{"formula": "Zr3N2", "sg": "R-3m", "case": "at 1.5 GPa", "xc": "vdW-DF-cx", "computed energy band gap [eV]": 0.00}
{"formula": "orthorhombic Al₃AsP₂", "sg": "C222", "xc": "HSE", "computed energy band gap [eV]": 2.05}